Compound	Space group	Theory	Result
Ba2 C5 Ca2 Ni3	C2/m, monoclinic	DFT-r2SCAN	electric field gradient Vzz at Ba -11.9 ×10²¹ V/m²; barium electric field gradient (EFG) asymmetry parameter 0.15; Ba quadrupolar coupling constant CQ (absolute value) 67.8 MHz; highest Ba NQR frequency 34.0 MHz; electric field gradient Vzz at Ca -3.89 ×10²¹ V/m²; calcium electric field gradient (EFG) asymmetry parameter 0.73
MgMnP	P4/nmm	DFT-r2SCAN	electric field gradient Vzz at Mg -1.52 ×10²¹ V/m²; magnesium electric field gradient (EFG) asymmetry parameter 0.10; Mg quadrupolar coupling constant CQ (absolute value) 7.33 MHz; highest Mg NQR frequency 2.19 MHz; electric field gradient Vzz at Mn 2.57 ×10²¹ V/m²; manganese electric field gradient (EFG) asymmetry parameter 0.26